First-principles data

formula & space group & method & smallest cell that fits Fe(001) within 2% [Å²] & strain at the best simple match to Fe(001) [%] \\
\hline
Cu₂Ni₅O₈ & Immm & r²SCAN & 115 & 3.3 \\
Cr₃O₂ & Cccm & r²SCAN & 98 & 17.9 \\